compound & space group & system & functional & remark & isotropic component of the ¹⁷⁷Hf hyperfine tensor [MHz] & dipolar ¹⁷⁷Hf hyperfine coupling constant T (A∥ = a_iso + 2T) [MHz] \\
\hline
o-HfO2 & Pca2_1, no. 29 & La_Hf, charge 0, spin 1/2, about C1 symmetry, nucleus: Hf with 7 O at 2.03 to 2.27 Å, 4.01 Å from the atom with the most spin & DD-PBE0 on HSE06 geometries & a lower, rearranged state exists; the electron may be partly the host's own; the isotropic part lacks core polarization & 12.8 & 5.05 \\